First-principles data

GGA-PBEsol run on MgFe2O3 [C2/m, no. 12], external pressure of 3 GPa (remark: not the ground state) finished: calculated band gap = 0.00 eV